Computed values

| compound | space group | method | calculated Eg (direct) [eV] |
|---|---|---|---|
| As5 Ga6 P1 | P3m1 | r2SCAN+D3(BJ)-ATM | 1.084 |